Computed values

CaYRh₂As₂ (P3̄m1) by DFT (r2SCAN) → mean Bader charge on calcium atoms 1.44 e, mean Bader charge on yttrium atoms 1.82 e, mean Bader charge on rhodium atoms -0.88 e, mean Bader charge on arsenic atoms -0.75 e
LaFeAl₉ (P6₃/mmc) by DFT (r2SCAN) → mean ε2 over 800–2500 nm (interband only, no Drude term) 58
Na₄SbO₅ (I4) by hybrid DFT (HSE06) → theoretical VBM–CBM gap 0.8 eV
K₂Tl₂MnO₆ (C2/m) by DFT (r2SCAN) → Vzz at the Mn nucleus -0.40 ×10²¹ V/m², Mn quadrupolar asymmetry parameter ηQ 0.59, absolute value of the nuclear quadrupole coupling constant of manganese 3.21 MHz, max. NQR freq. (Mn) 0.911 MHz